At the DFT (r2SCAN) level, V6RhSn [Pm-3] shows an EFG V_zz (V) of 2.15 ×10²¹ V/m², a η_Q(V) of 0.94, a V quadrupolar coupling constant C_Q (absolute value) of 2.70 MHz, a highest-frequency V NQR line of 0.524 MHz, an EFG V_zz (Rh) of -0.02 ×10²¹ V/m² and an EFG V_zz (Sn) of 0.32 ×10²¹ V/m².
According to DFT (r2SCAN), SrAgAu₂Ga [#119] has a mean atoms-in-molecules (AIM) charge on Sr of 1.47 e, a mean atoms-in-molecules (AIM) charge on Ag of -0.06 e, a mean atoms-in-molecules (AIM) charge on Au of -0.88 e and a mean atoms-in-molecules (AIM) charge on Ga of 0.36 e.
At the DFT (r2SCAN) level, Mg₂PdAu [#225] shows an electron occupation of the 4d subshell per palladium atom of 9.7, an occupied Pd 4d band centre relative to E_F of -2.97 eV, an electron occupation of the 5d subshell per gold atom of 9.8 and an occupied Au 5d band centre relative to E_F of -5.23 eV.
At the DFT (r2SCAN) level, HfZr₂IrAu₂Al₃ [#38] shows a Zr quadrupolar coupling constant C_Q (absolute value) of 19.9 MHz and a highest-frequency Zr NQR line of 5.65 MHz.
According to r2SCAN+rVV10, Cs₂Bi₂NpS₆ [#12] has a cell volume per atom of 31.9 A^3/atom.
At the r2SCAN+rVV10 level, K4CdBr6 [R-3c] shows an elastic constant C11 of 30.0 GPa, an elastic constant C12 of 12.9 GPa, an elastic constant C13 of 11.1 GPa, an elastic constant C33 of 34.7 GPa, an elastic constant C44 of 11.3 GPa and an elastic constant C14 of 0.6 GPa.
According to r2SCAN+rVV10, C₁₂H₁₃NO₃ [#4] has an electron effective mass along the b axis of 4.0 m_e.
According to DFT (r2SCAN), Y₄ZnSeS₂ [#10] has a Drude plasma frequency of 2.88 eV, a square root of the mean-square Fermi velocity of 4.54 ×10⁵ m/s, a product of electrical resistivity ρ and carrier mean free path λ of 28.3 ×10⁻¹⁶ Ω m², a minimum unscreened plasma frequency of 2.59 eV, a maximum plasma energy ħω_p of 3.32 eV and a ρλ product along the best axis of 23.1 ×10⁻¹⁶ Ω m².
At the DFT (r2SCAN) level, RhPdPt₂ [#123] (remark: metallic, and in good metals electrons carry most of the heat) shows a B/G of 2.62, a P-wave velocity V_P of 4.58 km/s, a transverse acoustic velocity of 2.31 km/s, an average acoustic velocity of 2.59 km/s, a T_Debye of 313 K and a minimum phonon thermal conductivity of 0.85 W m-1 K-1.
According to r2SCAN+rVV10, Rb₂NaInP₂ [#72] has a cell volume per atom of 28.6 A^3/atom.
At the DFT (r2SCAN) level, Co₇Si [#225] shows a cell volume per atom of 10.8 A^3/atom.
At the hybrid DFT (HSE06) level, FrTaB₂O₆ [#31] shows a theoretical band-gap energy of 4.96 eV.
According to DFT (r2SCAN), Ca₅Rh₂Ag₂ [#64] has a Ca 3d partial density of states at the Fermi level per eV per Ca atom of 0.31, a Rh 4d partial density of states at the Fermi level per eV per Rh atom of 0.55 and an Ag 4d partial density of states at the Fermi level per eV per Ag atom of 0.010.
According to DFT (r2SCAN), NiAu₂ [#139] has a normalized volume derivative of the magnetic moment, (V/M)(dM/dV) of 2.44 and a bulk modulus (K) of 151 GPa.
At the DFT (r2SCAN) level, MgCr₂Se₄ [#227] shows a net spin moment of 0.86 μB/atom.
According to DFT (r2SCAN), AcNiGa₂ [#65] has an EFG V_zz (Ac) of -7.62 ×10²¹ V/m², a η_Q(Ac) of 0.73, an EFG V_zz (Ni) of -3.76 ×10²¹ V/m², a η_Q(Ni) of 0.36, a Ni quadrupolar coupling constant C_Q (absolute value) of 14.7 MHz and a highest-frequency Ni NQR line of 7.52 MHz.
At the r2SCAN+rVV10 level, Ba₂ScNpSe₆ [#14] shows an energy above hull (E_hull) of 55 meV/atom, a cohesive energy E_c of 4.90 eV atom⁻¹, a mass density of 5.88 g/cm3 and a formation energy with SOC of -1.928 eV atom⁻¹.
According to DFT (r2SCAN), Li₂Pb₃HfS₆ [#12] has an energy above hull (E_hull) of 60 meV/atom, a cohesive energy E_c of 4.12 eV atom⁻¹, a mass density of 6.16 g/cm3 and a formation energy with SOC of -1.079 eV atom⁻¹.
At the DFT (r2SCAN) level, Fe₂CoZnN [#123] shows a 400–700 nm absorption cross section per volume of a sphere in water in the small-particle limit of 15 μm²/μm³ and a 700–1350 nm absorption cross section per volume of a sphere in water in the small-particle limit of 6.8 μm²/μm³.
At the DFT (r2SCAN) level, Ti3CrIr12 [P4/mmm] shows a mean atoms-in-molecules (AIM) charge on Ti of 1.64 e, a mean atoms-in-molecules (AIM) charge on Cr of 1.15 e and a mean atoms-in-molecules (AIM) charge on Ir of -0.51 e.
At the r2SCAN+rVV10 level, C₇H₈Cl₃N₄ORe [#2] shows a shear modulus μ of 6.0 GPa, a Young's modulus of 15.7 GPa, a transverse contraction ratio of 0.32, a mass density of 2.68 g/cm3, a bulk modulus (K) of 13.7 GPa and a universal anisotropy factor A_U of 3.7.
According to DFT (r2SCAN), Ag₂ZnSn [#123] has a spectral reflectance R(λ) at 450 nm of 79 %, a spectral reflectance R(λ) at 550 nm of 80 %, a spectral reflectance R(λ) at 633 nm of 75 % and a spectral reflectance R(λ) at 650 nm of 77 %.
According to DFT (r2SCAN), Sr₂Co₂Ge₂C [#12] has a mean Sr Bader volume of 18.6 Å³, a mean Co Bader volume of 15.0 Å³, a mean Ge Bader volume of 25.6 Å³ and a mean C Bader volume of 14.7 Å³.
According to DFT (r2SCAN), monoclinic cesium bisulfate has a hole effective mass at 20° from the normal to the bc plane of 32 m_e.